First-principles data

| formula | space group | case | functional | remark | low-frequency dielectric constant |
|---|---|---|---|---|---|
| MgCdZnSe2S | P1 | - | r2SCAN | - | 8.4 |
| Ba2HFI2 | P-4m2 | - | PBEsol | - | 9.7 |
| RbNaCd2P2 | P4mm | using the RbNaMg2P2 cell parameters | r2SCAN | doubtful | 17.7 |
| In2Al3N5 | R3m | (0001) in-plane biaxial strain of +2% | PBEsol | doubtful | 11.0 |
| CsRbLi2S2 | P4mm | - | SG4 | - | 8.8 |
| monoclinic Cu2SiS3 | Cc | +2.4% uniaxial strain along [001] | PBEsol | doubtful | 11.6 |
| CaH4O2Br2 | C2/m | - | PBEsol | - | 4.5 |
| K2CdSnS4 | C2 | - | r2SCAN+D3(BJ) | - | 8.6 |